Computed values

## orpiment (arsenic(III) sulfide) (P2$_{1}$/c, monoclinic), +2% biaxial strain in the (010) plane
PET-OMat-S+D3(BJ) (machine-learned potential) results
strain energy per atom: 4.567 meV/atom
average in-plane stress (tensile positive): 1.573 GPa